formula	space group	theory	density of states at the Fermi level [per eV per atom]
Ca2Rh3Au	R-3m	r2SCAN	0.59